DFT results

- Zr2Si (#140), Mn replacing Zr, 1 out of 16: PBEsol substitution energy E_sub 1.9 eV
- stannite-type Cu2HgSiTe4, Au replacing Cu, 1 out of 8: GAM substitution energy E_sub 0.0 eV